According to r²SCAN, sodium bismuth sulfide [R-3m] has a formation energy of -0.9 eV atom⁻¹.
According to r2SCAN+rVV10, half-Heusler HfCoBi [F-43m] has a formation energy of -0.3 eV atom⁻¹.
At the r2SCAN+U level, TiV2O4 [Fd-3m] shows a formation energy of -2.7 eV atom⁻¹.
At the r²SCAN level, CaLa2SnO6 [R-3] shows a formation energy of -3.1 eV atom⁻¹.
According to r²SCAN, YSbSe3 [Pnma] has a formation energy of -1.2 eV atom⁻¹.
According to r²SCAN, Hf15VO32 [Cm] has a formation energy of -3.6 eV atom⁻¹.
According to optB86b-vdW, Y4Te2Br3 [P-3m1] has a formation energy of -1.3 eV atom⁻¹.
According to r²SCAN, Mg4TeSe3 [Pmn21] has a formation energy of -1.4 eV atom⁻¹.
At the r²SCAN level, triclinic bismuth tantalate shows a formation energy of -2.4 eV atom⁻¹.
At the r²SCAN level, La2InN [P63/mmc] shows a formation energy of -1.0 eV atom⁻¹.
At the r2SCAN+rVV10 level, cadmium [Fm-3m] shows a formation energy of 0.0 eV atom⁻¹. In experiments on Cd (α), the formation enthalpy is -0.14 kcal/mol (298 K, relative to γ-Cd).
According to r2SCAN+U, KSrMnO4 [P212121] has a formation energy of -2.2 eV atom⁻¹.
According to r²SCAN, BeSnAsP [Cc] has a formation energy of -0.3 eV atom⁻¹.
At the HSE level, BaCdSiSe4 [Ama2] shows a formation energy of -1.2 eV atom⁻¹.
At the r²SCAN level, Mg2GeSiN4 [Pc] shows a formation energy of -1.0 eV atom⁻¹.
At the r²SCAN level, LiDy2Ir2 [Immm] shows a formation energy of -0.8 eV atom⁻¹.
At the r2SCAN+rVV10 level, Ga2SeS [R3m] shows a formation energy of -0.7 eV atom⁻¹.
At the r2SCAN+rVV10 level, LiMgPdSb [F-43m] shows a formation energy of -0.6 eV atom⁻¹.
At the r2SCAN+rVV10 level, MoIn7Ga8Sb16 [I-42m] shows a formation energy of -0.1 eV atom⁻¹.
According to GGA-PBEsol, Ti3NbAl2C2 [P3m1] has a formation energy of -0.7 eV atom⁻¹.
At the r²SCAN level, TiNb2C [C2/m] shows a formation energy of -0.4 eV atom⁻¹.
According to r2SCANh, HgAl2Se4 [Fd-3m] has a formation energy of -0.8 eV atom⁻¹.
At the r²SCAN level, Sc2Mg3Hg3 [P63/mcm] shows a formation energy of -0.3 eV atom⁻¹.
According to r²SCAN, TmPdGa [Pnma] has a formation energy of -1.0 eV atom⁻¹.